Simulation summary

CdB₁₂H₁₂ in Cc / r2SCAN + spin-orbit coupling / SOC-induced valence-band spin splitting: 0.00 meV / SOC-induced conduction-band spin splitting: 0.00 meV
Sr₃Al₂Sb₄ in C2/m / r2SCAN+rVV10 / occupation n_3p per Al atom: 1.9 / occupation n_5s per Sb atom: 1.6 / antimony 5s band centre (filled states only, Fermi level at zero): -9.20 eV / occupation n_5p per Sb atom: 4.3 / antimony 5p band centre (filled states only, Fermi level at zero): -2.32 eV
Ni₂PdPt in P4/mmm / r²SCAN / modulus of the Ni atomic spin moment with SO coupling: 0.94 μB / modulus of the Pd atomic spin moment with SO coupling: 0.36 μB / modulus of the Pt atomic spin moment with SO coupling: 0.39 μB / total ms (with SOC): 2.48 μB per formula unit
Sc₃HfCu₄ in R-3m / r²SCAN / average Bader volume of Sc: 11.5 Å³ / average Bader volume of Hf: 15.8 Å³ / average Bader volume of Cu: 21.2 Å³